Simulation summary

tetragonal Ir2NiPt in I-4m2, (001) biaxial strain, ε∥ = +1.5%, ε⊥ = 0
functional: DFT-PBEsol
remark: without LO-TO splitting
ω_max(Γ): 211 cm-1